DFT results

Formula & Symmetry & Method & Principal component of the electric field gradient at the magnesium site [×10²¹ V/m²] & EFG asymmetry parameter η at the Mg site & Size of the Mg NMR quadrupolar coupling C$_{Q}$ [MHz] & Highest-frequency Mg NQR line [MHz] & Principal component of the electric field gradient at the gallium site [×10²¹ V/m²] & EFG asymmetry parameter η at the Ga site \\
\hline
monoclinic MgMn$_{6}$GaGe$_{5}$ & Cm & DFT (r2SCAN) & -0.83 & 0.06 & 4.02 & 1.20 & 1.52 & 0.36 \\